{"compound": "a-InGaO (In:Ga = 1:5)", "system": "O atom (bonded to 1 In and 2 Ga; 3.02 Å from the defect) at an O vacancy holding one H (charge -1; as H on metal; the missing O was bonded to 1 In and 2 Ga; nearest metals Ga at 1.3 Å, Ga at 2.0 Å, In at 2.2 Å, Ga at 3.5 Å and Ga at 3.6 Å)", "method": "LAK on r2SCAN geometries", "remark": "such values missed their lab check; a learned potential made the glass; metals trap two of the electrons, and in HSE06 such forms are almost never as stable as charge +1", "¹⁷O QCC (C_Q) [MHz]": 3.44}
{"compound": "non-crystalline In–Ga–Zn oxide with [In]:[Ga]:[Zn] = 3:2:1", "system": "O atom (bonded to 2 In and 1 Ga; 3.47 Å from the defect) at an O vacancy (charge 0; the missing O was bonded to 3 In; nearest metals In at 1.9 Å, In at 1.9 Å, In at 2.5 Å, In at 3.0 Å and Ga at 3.4 Å)", "method": "HSE06 on r2SCAN geometries", "remark": "such values missed their lab check; a learned potential made the glass", "¹⁷O QCC (C_Q) [MHz]": 4.43}
{"compound": "amorphous In-Ga-Zn oxide (In:Ga:Zn = 2:3:1)", "system": "O atom (bonded to 2 Ga and 2 Zn; 3.95 Å from the defect) at an O vacancy holding two H (charge +2; as one H on metal and a hydroxyl; the missing O was bonded to 2 In and 2 Ga; nearest metals Ga at 1.9 Å, Ga at 2.4 Å, In at 2.5 Å, In at 3.0 Å and In at 3.4 Å)", "method": "r²SCAN", "remark": "such values missed their lab check; a learned potential made the glass", "¹⁷O QCC (C_Q) [MHz]": 3.81, "electric-field-gradient (EFG) asymmetry η": 0.71}
{"compound": "non-crystalline In–Ga–Zn oxide with [In]:[Ga]:[Zn] = 2:1:3", "system": "O atom (bonded to 1 In and 2 Ga; 3.38 Å from the defect) at an O vacancy holding one H (charge +1; as H on metal; the missing O was bonded to 3 In; nearest metals In at 2.1 Å, In at 2.2 Å, In at 2.6 Å, Ga at 2.7 Å and Ga at 3.2 Å)", "method": "HSE06 on r2SCAN geometries", "remark": "such values missed their lab check; a learned potential made the glass", "¹⁷O QCC (C_Q) [MHz]": 4.25}
{"compound": "a-GaZnO (Ga:Zn = 2:1)", "system": "O atom (bonded to 3 Ga and 1 Zn; to 2 Ga and 1 Zn without the defect; 3.47 Å from the defect) at interstitial H (charge -1; as a hydroxyl; nearest metals Zn at 2.4 Å, Ga at 2.4 Å, Ga at 2.4 Å, Zn at 2.5 Å and Ga at 2.6 Å)", "method": "r²SCAN", "remark": "such values missed their lab check; a learned potential made the glass; metals trap two of the electrons; includes a lasting rearrangement of the glass", "¹⁷O QCC (C_Q) [MHz]": -1.79, "electric-field-gradient (EFG) asymmetry η": 0.69}
{"compound": "a-InGaO (In:Ga = 2:1)", "system": "O atom (bonded to 3 In and 1 Ga; 2.99 Å from the defect) at an O vacancy holding one H (charge +1; as H on metal; the missing O was bonded to 2 In and 2 Ga; nearest metals Ga at 1.8 Å, In at 2.2 Å, Ga at 2.3 Å, In at 2.4 Å and Ga at 3.4 Å)", "method": "LAK on r2SCAN geometries", "remark": "such values missed their lab check; a learned potential made the glass; the structure isn't a minimum in HSE06; the sign means little, as η is near 1", "¹⁷O QCC (C_Q) [MHz]": -3.11}
{"compound": "a-InZnO (In:Zn = 1:2)", "system": "O atom (bonded to 1 In and 3 Zn; 3.33 Å from the defect) at an O vacancy holding one H (charge +1; as H on metal; the missing O was bonded to 2 In and 1 Zn; nearest metals Zn at 1.8 Å, In at 2.0 Å, In at 2.3 Å, In at 3.2 Å and Zn at 3.5 Å)", "method": "LAK on r2SCAN geometries", "remark": "such values missed their lab check; a learned potential made the glass", "¹⁷O QCC (C_Q) [MHz]": -3.56}
{"compound": "a-InZnO (In:Zn = 2:1)", "system": "O atom (bonded to 3 In; 3.89 Å from the defect) at an O vacancy holding one H (charge +1; as H on metal; the missing O was bonded to 3 In; nearest metals In at 2.0 Å, In at 2.3 Å, In at 3.4 Å, In at 3.6 Å and In at 3.8 Å)", "method": "LAK on r2SCAN geometries", "remark": "such values missed their lab check; a learned potential made the glass", "¹⁷O QCC (C_Q) [MHz]": 2.83}